According to SCAN, L12 Ag3In ([110] axis strained uniaxially by +2.4%) has a density of states within about 0.2 eV of the Fermi level of 0.282 states/eV per atom and a mean Fermi velocity of 12.65 10⁵ m/s.

According to LDA, OP3Zr4 (space group No. 65) (+1.2% [001]/[010] shear strain) has a density of states within about 0.2 eV of the Fermi level of 0.499 states/eV per atom, an energy relative to the unstrained cell of 0.370 meV/atom and a shear stress of 0.636 GPa.

According to LDA, Ca2Ge3MgPt4 (space group No. 115) has a density of states within about 0.2 eV of the Fermi level of 0.552 states/eV per atom.

At the SCAN+rVV10 level, Ni2Y2Zn (space group No. 71) (+1.5% [100]/[010] shear strain) shows a density of states within about 0.2 eV of the Fermi level of 0.622 states/eV per atom.

At the rev-vdW-DF2 level, CrHfN (space group No. 129) ([001] axis strained uniaxially by +2%) shows a density of states within about 0.2 eV of the Fermi level of 0.508 states/eV per atom.

According to PBEsol, Co6NiPt (space group No. 12) ([100] axis strained uniaxially by +1.2%) has a density of states within about 0.2 eV of the Fermi level of 1.080 states/eV per atom, a spin polarisation near the Fermi level of -69.98 %, a largest spin moment on one atom of 1.743 μB, an energy relative to the unstrained cell of 1.351 meV/atom and a uniaxial stress, positive in tension of 2.983 GPa.

At the HISS level, MoNb2NiTi2 (space group No. 99) (ε_biax = +3% in the (110) plane) shows a density of states within about 0.2 eV of the Fermi level of 0.750 states/eV per atom.

At the MS-PBEl level, In2Te (space group No. 42) (+3.6% [100]/[010] shear strain) shows a density of states within about 0.2 eV of the Fermi level of 0.315 states/eV per atom and a mean Fermi velocity of 7.084 10⁵ m/s.

According to PBEsol, AgPd (space group No. 59) (remark: doubtful: the average over energy may be far from the value at the Fermi level itself, and can even change the other way) has a density of states within about 0.2 eV of the Fermi level of 0.664 states/eV per atom.

At the PBEsol level, CoHfMnPt (space group No. 47) (ε_biax = -0.5% in the (001) plane) shows a density of states within about 0.2 eV of the Fermi level of 0.608 states/eV per atom, a mean Fermi velocity of 3.709 10⁵ m/s, a spin polarisation near the Fermi level of -65.69 %, a largest spin moment on one atom of 3.128 μB, an energy relative to the unstrained cell of 0.620 meV/atom and a mean in-plane stress, positive in tension of -1.474 GPa.

At the HSE06 level, NbV4Co (space group F-43m) shows a density of states within about 0.2 eV of the Fermi level of 0.546 states/eV per atom, a spin polarisation near the Fermi level of 28.07 % and a largest spin moment on one atom of 2.257 μB.

According to PBEsol, Nb7W (space group No. 139) has a density of states within about 0.2 eV of the Fermi level of 1.261 states/eV per atom, a shear modulus (Hill average) of 36.21 GPa, a Young's modulus (Hill average) of 102.3 GPa, an elastic constant C11 of 236.6 GPa, an elastic constant C12 of 200.1 GPa and an elastic constant C13 of 152.5 GPa.

According to PBEsol, Hf4N4TiV (space group No. 8) has a density of states within about 0.2 eV of the Fermi level of 0.466 states/eV per atom.

According to r²SCAN, C2Cr3N3Ta2 (space group No. 156) (ε_biax = -0.75% in the (0001) plane) has a density of states within about 0.2 eV of the Fermi level of 0.232 states/eV per atom, an energy relative to the unstrained cell of 2.589 meV/atom and a mean in-plane stress, positive in tension of -5.697 GPa.

According to PBEsol+SOC, TiMn2Se6 (space group P-3m1) (at 4 GPa) has a density of states within about 0.2 eV of the Fermi level of 0.495 states/eV per atom, a largest spin moment on one atom of 2.838 μB and a largest orbital moment on one atom, in size of 0.031 μB.

At the HISS+SOC level, AsHf6P2 (space group No. 189) shows a density of states within about 0.2 eV of the Fermi level of 0.474 states/eV per atom.